Simulation summary

CsDyZnSe3 (Cmcm), (010) surface
functional: r2SCAN+rVV10
remark: 4f levels left out
ionisation energy: 3.10 eV

Cu2RhGeSe4(001) (I-42m)
functional: r2SCAN meta-GGA
γ_surf: 0.38 J m⁻²